Computed values

## niobium arsenide [I4₁md], free-standing 1.13 nm thick (112) film, 10 atomic layers, unlike faces with the top one Nb-terminated, with 3.2 Cl atoms/nm² adsorbed in an ordered layer on the top face
DFT-r2SCAN results
remark: magnetic here, unlike the bulk, perhaps spuriously
Cl height above the topmost atom of the film: 1.88 angstrom
shortest Cl–Nb adsorbate–substrate distance: 2.56 angstrom

## molybdenum disilicide [I4/mmm], free-standing 1.19 nm thick (101) film, 12 atomic layers, both faces Si-terminated and cut 0.99 Å above the next Mo layer, with 7.4 Cl atoms/nm² adsorbed in an ordered layer on the top face
DFT-r2SCAN results
Cl height above the topmost atom of the film: 1.60 angstrom
shortest Cl–Si adsorbate–substrate distance: 2.13 angstrom
shortest Cl–Mo adsorbate–substrate distance: 2.63 angstrom